SiH2I2 adsorbed on α-cristobalite SiO2(101) with 4.9 Si-CH3 per nm², coverage 0.61 per nm², intact by RPBE-D3//r2SCAN+rVV10 (remark: not checked against measurements) -> binding energy to the surface (negative if bound) -0.42 eV
the reaction SiCl3N(CH3)2* → SiCl2N(CH3)2* + Cl* on Si-terminated NbSi2(10-12) by rev-vdW-DF2 -> TS Si···Cl distance (bond cleavage) 2.20 Å, abs(ν_imag) at the TS, rigid slab 72 cm⁻¹, Bader charge on the adsorbate in the transition state (net) -0.55 e, ΔZPE‡ (forward) -0.01 eV